DFT results

MgPd2Si (space group #225), substrate: MgO(001)
functional: r2SCAN
strain at the best simple match to MgO(001): 2.9 %
strain at the best match to MgO(001) that keeps its symmetry: 2.9 %
strain at the best simple match to MgO(001) that keeps its symmetry: 2.9 %
smallest cell that fits MgO(001) within 2%: 150 Å²
strain energy on MgO(001): 8.5 meV per atom